Simulation summary

Task: estimate the GGA-PBE result for a sheet of AlGaSeS.
Answer: ionization energy 6.02 eV

Task: estimate the DFT-LDA result for a (10-10)-oriented 1T-PtTe2 surface (thickness t = 3.5 Å).
Answer: ionization energy 4.89 eV

Q: What does HSE06@PBE give for a (110)-oriented Pb2TeS surface (space group P4/mmm) (thickness t = 9.5 Å)?
A: The ionization energy is 4.61 eV.

Task: estimate the HSE06@PBE result for a freestanding sheet of Sb2SeTe2 (space group R3m) (layer number N = 1) (remark: doubtful).
Answer: ionization energy 5.52 eV

Task: estimate the HSE06@PBE result for a freestanding sheet of Al5InSe4S2 (remark: doubtful).
Answer: ionization energy 6.08 eV

Task: estimate the r²SCAN result for a (110)-oriented Sn2F3I surface (space group Cmcm) (thickness t = 8.1 Å).
Answer: ionization energy 5.69 eV

Task: estimate the HSE result for the (11-20) surface of NaCuCl2 (space group P3m1) (6.1 Å film).
Answer: ionization energy 6.08 eV

Q: What does r²SCAN give for a freestanding sheet of r-BN (space group R3m) (layer count 3) (remark: doubtful)?
A: The ionization energy is 5.85 eV.